Compound	Space group	Case	Theory	Remark	Result
layered hexagonal (held flat) GaN with Ca on 8.33% of the cation sites and Ge on 8.33% of the cation sites	-	stress-free, one quasi-random Ga40Ca4Ge4N48 cell	DFT (LDA)	not checked against measurements	lattice constant a 3.348 Å; lattice constant c 4.576 Å
rs-Al0.83Sc0.17N with 8.33 cation% Y	-	stress-free, one quasi-random Al36Sc8Y4N48 cell	DFT-r2SCAN	not checked against measurements	lattice constant a 4.224 Å
GaN in the flat-layer P6_3/mmc-type hexagonal structure (planarity imposed), 50% of cation sites occupied by Lu	-	stress-free, one quasi-random Ga24Lu24N48 cell	r2SCAN+rVV10	not checked against measurements	lattice constant a 3.611 Å; lattice constant c 4.692 Å
Ce-alloyed polar Pca2₁ ZrO2 with Ce on 6.25% of cation sites	-	(001) film at +2% biaxial strain, one quasi-random Zr30Ce2O64 cell	DFT-r2SCAN	not checked against measurements	lattice constant a 5.411 Å; lattice constant b 5.200 Å; lattice constant c 5.069 Å
Pca2₁ Hf0.5Zr0.5O2 with In on 12.5% and Ta on 12.5% of the cation sites	-	stress-free, one quasi-random Hf12Zr12In4Ta4O64 cell	DFT-r2SCAN	not checked against measurements	lattice constant a 5.272 Å; lattice constant b 5.036 Å; lattice constant c 5.078 Å
Y5Ir3	P6_3/mcm, hexagonal	-	DFT-r2SCAN	the structure isn't fully relaxed	lattice constant a 8.307 Å; lattice constant c 6.258 Å
perovskite CaTiO3 with 1 Ti vacancy and 2 O vacancies in 8 formula units	-	lowest arrangement found, stress-free, space group P1, pseudocubic axes a ≤ b ≤ c	DFT (LDA)	not checked against measurements	lattice constant a 3.741 Å; lattice constant b 3.756 Å; lattice constant c 3.800 Å; volume per formula unit 53.39 Å³; mean bond angle at the anions that join octahedra 153.3 degrees; largest deviation of a cell angle from 90° 0.2 degrees
Pca2₁ ZrO2 with Gd on 6.25% and Ta on 6.25% of the cation sites	-	stress-free, one quasi-random Zr28Gd2Ta2O64 cell	DFT-PBEsol	not checked against measurements	lattice constant a 5.265 Å; lattice constant b 5.065 Å; lattice constant c 5.084 Å
wurtzite ZnO with Li on 8.33% of the cation sites and Sc on 8.33% of the cation sites	-	stress-free, one quasi-random Zn40Li4Sc4O48 cell	DFT-PBEsol	not checked against measurements	lattice constant a 3.255 Å; lattice constant c 5.161 Å
perovskite (SrTiO3)_4 containing 1 Sr-site La and 1 Ti-site Al	-	lowest arrangement found, (001) film at +1% biaxial strain, space group P1, pseudocubic axes a ≤ b	DFT-PBEsol	not checked against measurements; for one orientation of the dopants	lattice constant a 3.898 Å; lattice constant b 3.898 Å; lattice constant c 3.841 Å; volume per formula unit 58.37 Å³; mean bond angle at the anions that join octahedra 168.8 degrees; largest deviation of a cell angle from 90° 0.2 degrees
anatase cell of 16 TiO2 units in which erbium replaces 2 of the titanium atoms and 1 oxygen atom is missing	-	lowest arrangement found, stress-free, space group Pm, the ideal anatase cell's axes a ≤ b	DFT (LDA)	not checked against measurements; the anatase cell is probably only metastable	lattice constant a 3.765 Å; lattice constant b 3.769 Å; lattice constant c 9.810 Å; volume per formula unit 34.81 Å³
wurtzite AlN with Sr on 8.33% of the cation sites and Zr on 8.33% of the cation sites	-	stress-free, one quasi-random Al40Sr4Zr4N48 cell	DFT-r2SCAN	not checked against measurements	lattice constant a 3.223 Å; lattice constant c 5.102 Å